Calculated properties

crystal, system, functional, remark, "lg(k/s⁻¹) for the reaction starting from the adsorbed state, 250 °C"
W(110) (clean surface), "reaction [C4H9S]* + Ta(NMe2)5 → NMe2* + [C4H9S]Ta(NMe2)4 (Ta(NMe2)5 = pentakis(dimethylamido)tantalum) at a full inhibitor layer of butanethiol (bound by BuSH → C4H9S* + ½ H2; 6.1 per nm²), less one molecule per cell,, cell footprint 1.48 nm², gas pressure set to 10 Pa", transition-state theory on optB88-vdW//r²SCAN+rVV10, "not checked against measurements; an inhibitor lifts off the surface, over an unknown barrier; from a constrained structure, not a true saddle; the reference layer relaxed to a lower form; with estimated vibrations", -69.2
a-SiO2 slab with 4.1 surface OH per nm², "reaction O-[C3H9Si]* + LaCp3 → O-La(C5H5)2* + [C3H9Si]C5H5 (LaCp3 = tris(cyclopentadienyl)lanthanum) at a full inhibitor layer of (dimethylamino)trimethylsilane (bound by SiMe3(NMe2) + H* → SiC3H9* + C2H7N; 2.8 per nm²), less one molecule per cell,, cell footprint 1.45 nm², gas pressure set to 10 Pa", transition-state theory on ωB97M-V//r²SCAN+rVV10, not checked against measurements; one patch of a glass that a learned potential made; the slab has a lower form; with estimated vibrations, -18.4
"bare cubic TaN(100), distorted", "reaction Ru(EtCp)(NC4H4) → Ru(NC4H4)* + EtCp* (Ru(EtCp)(NC4H4) = (ethylcyclopentadienyl)(pyrrolyl)ruthenium), cell footprint 1.54 nm², gas pressure set to 10 Pa", transition-state theory on rev-vdW-DF2//r²SCAN+rVV10, this method missed its lab check on sticking probabilities; a higher saddle may lie on the way; a structure isn't fully relaxed; crowded by its periodic images; its electronic state is in doubt; the adsorbed molecule has a nearly broken bond; the ideal slab's distortion is peculiar to this cell; with estimated vibrations, -1.0
"hydroxylated monoclinic HfO2(-111), with 2.3 terminal OH and 2.3 bridging OH per nm²", "reaction O-H* + HfCl4 → O-HfCl3* + HCl at a full inhibitor layer of aniline (bound by aniline + OH* → C6H6N* + H2O; 4.6 per nm²), less one molecule per cell,, 1.31 nm² cell, gas at 10 Pa", transition-state theory on rev-vdW-DF2//r²SCAN+rVV10, not checked against measurements; with estimated vibrations, 3.0
amorphous Si3N4 with surface densities of 4.3 NH2 and 4.3 NH per nm², "reaction NH2* + OctPO3H2 → C8H18O3P* + NH3 (OctPO3H2 = octylphosphonic acid), cell footprint 2.33 nm², gas pressure set to 10 Pa", transition-state theory on HSE06-D3(BJ)//r²SCAN+rVV10, r2SCAN+rVV10 missed its lab check on sticking probabilities; its edge-sharing tetrahedra may be unusually reactive; one patch of a glass that a learned potential made; the slab has a lower form, 3.7
bare Cu(100), "reaction [C4H9S]* + Ru(EtCp)2 → EtCp* + [C4H9S]Ru(EtCp) (Ru(EtCp)2 = bis(ethylcyclopentadienyl)ruthenium) at a full inhibitor layer of butanethiol (bound by BuSH → C4H9S* + ½ H2; 5.9 per nm²), 1.01 nm² cell, gas at 10 Pa", transition-state theory on rev-vdW-DF2//r²SCAN+rVV10, "not checked against measurements; a surface atom is drawn up, over an unknown barrier; an inhibitor lifts off the surface, over an unknown barrier; crowded by its periodic images; from a constrained structure, not a true saddle; with estimated vibrations", -31.8
(2×1)-reconstructed Si0.5Ge0.5(100) with each dimer atom capped by one H, "reaction MoCl5 → MoCl5* (in which the surface's Si-Ge bond parts), cell footprint 1.22 nm², gas pressure set to 10 Pa", transition-state theory on HSE06-D3(BJ)//r²SCAN+rVV10, r2SCAN+rVV10 missed its lab check on sticking probabilities; a structure isn't fully relaxed; one random arrangement of the alloy; other bonds change too; with estimated vibrations, 5.0
amorphous MoO3 with 4.1 OH per nm² (a model of molybdenum's native oxide), "reaction O-H* + Ru(EtCp)2 → O-Ru(EtCp)* + EtCpH (Ru(EtCp)2 = bis(ethylcyclopentadienyl)ruthenium) at a full inhibitor layer of 3-hexyne (bound by hexyne + H* → C6H11*; 2.7 per nm²), less one molecule per cell,, 1.46 nm² cell, gas at 10 Pa", transition-state theory on HSE06-D3(BJ)//r²SCAN+rVV10, not checked against measurements; an unconfirmed saddle; one patch of a glass that a learned potential made; with estimated vibrations, -12.9